Simulation summary

| formula | symmetry | functional | formation energy from the elements [eV atom⁻¹] | lab value |
|---|---|---|---|---|
| Na2BH4 | P21/m | r2SCAN | -0.28 | - |
| SrGa2Te4 | I-4 | HSE06 | -0.84 | - |
| Fe3V3AsSe3 | R3m | r2SCAN | -0.32 | - |
| Mg2Ti4C3O3 | P-3m1 | r2SCAN | -1.97 | - |
| GaAsO4 | C2221 | r2SCAN | -1.64 | GaAsO4 (P3121): formation enthalpy = -240.6 kcal/mol (298 K) |
| La2ZnO4 | I4/mmm | r2SCAN+rVV10 | -3.08 | - |
| Pd5SnSi | P4/mmm | r2SCAN | -0.61 | - |
| Na2SiAs2 | Ibam | r2SCAN+rVV10 | -0.47 | - |
| MoNiP8 | P-31c | r2SCAN | -0.31 | - |
| CsSnBrCl2 | P4/mbm | r2SCAN+rVV10 | -1.59 | - |
| Y8C6I9 | C2/m | r2SCAN+rVV10 | -1.15 | - |
| LaCu2Al2 | I4/mmm | r2SCAN | -0.42 | - |